Formula  Space group  System  Theory  Remark  γ_surf [J m⁻²]
(0001) rhombohedral IrPt3Sb8 surface  #148  t_film = 7.5 Å  r²SCAN  -  1.1
(010) monoclinic Ni2GaS3 surface  #9  t_film = 5.4 Å  HSE06  doubtful: it includes the strain energy of another functional's geometry  0.5
(100) tetragonal AgCu4Al2 surface  #139  t_film = 7.5 Å  HSE06  doubtful: it includes the strain energy of another functional's geometry  1.5
(100) tetragonal VCo3Ni4 surface  #139  t_film = 8.6 Å  PBEsol  doubtful  2.9
(0001) trigonal Ca2IrZn6 surface  #164  t_film = 17.9 Å  optPBE-vdW  doubtful: it includes the strain energy of another functional's geometry  0.9
(100) monoclinic Hf2Zr2Nb3N7 surface  #12  t_film = 9.9 Å  TM  doubtful: it includes the strain energy of another functional's geometry  2.3
HfTa5Mo4  P4/mmm  (110) surface, 4.5 Å film  PBEsol  -  2.7
UMn4P2  P42/mnm  (100) surface, 10.4 Å film  PET-OMat-S (machine-learned potential)  -  2.3
(001) baryte-type CsMnO4 surface  -  t_film = 7.9 Å  r2SCAN+rVV10  -  0.2
Y6NiBr10  P-1  (010) surface, 8.1 Å film  LDA  doubtful: it includes the strain energy of another functional's geometry  0.2
(100) tetragonal YRh3P surface  #107  t_film = 5.9 Å  HSE06  doubtful: it includes the strain energy of another functional's geometry  1.8
(010) monoclinic CsSnFBr2 surface  #11  t_film = 13.1 Å  r2SCAN+D3(BJ)+SOC  doubtful: it includes the strain energy of another functional's geometry  0.2